Simulation summary

With r²SCAN+rVV10, we obtain for LaIn3Te4 (R-3m) a real permittivity ε′ at 633 nm of 14 and a dielectric loss factor ε″ at 633 nm wavelength of 7.6. With r²SCAN, we obtain for Pt8In2P (P4/mmm) a real permittivity ε′ at 633 nm of -4.5 and a dielectric loss factor ε″ at 633 nm wavelength of 34. With r²SCAN+rVV10, we obtain for Y4GeSb2Se (P2/m, No. 10) a real permittivity ε′ at 633 nm of 6.7 and a dielectric loss factor ε″ at 633 nm wavelength of 11. With r²SCAN+U, we obtain for quadruple perovskite YCu3Mn4O12 a real permittivity ε′ at 633 nm of 6.5 and a dielectric loss factor ε″ at 633 nm wavelength of 4.1. Calculations on ScMg2Ir (Cmcm, No. 63) with r²SCAN yield a real permittivity ε′ at 633 nm of -1.6 and a dielectric loss factor ε″ at 633 nm wavelength of 13. Calculations on PuFeC2 (P4/nmm, No. 129) with r²SCAN yield a real permittivity ε′ at 633 nm of 1.6 and a dielectric loss factor ε″ at 633 nm wavelength of 24. Calculations on Ca2Ir4GaP3 (P-4m2) with r²SCAN yield a real permittivity ε′ at 633 nm of -2.8 and a dielectric loss factor ε″ at 633 nm wavelength of 17. With r²SCAN, we obtain for CrNi2Pt (I-4m2) a real permittivity ε′ at 633 nm of -3.2 and a dielectric loss factor ε″ at 633 nm wavelength of 29. With r²SCAN, we obtain for Ca4AuGe3 (Pmm2, No. 25) a real permittivity ε′ at 633 nm of 5.5 and a dielectric loss factor ε″ at 633 nm wavelength of 13. With r²SCAN, we obtain for Sc2Ag3Zn4 (P-3m1, No. 164) a real permittivity ε′ at 633 nm of -5.7 and a dielectric loss factor ε″ at 633 nm wavelength of 14. With r²SCAN, we obtain for Nb2Ru3Pt3 (Pmmm, No. 47) a real permittivity ε′ at 633 nm of 6.3 and a dielectric loss factor ε″ at 633 nm wavelength of 49. Calculations on Hf2SbTe2 (P2_1/m, No. 11) with r²SCAN+rVV10 yield a real permittivity ε′ at 633 nm of 7.9 and a dielectric loss factor ε″ at 633 nm wavelength of 11.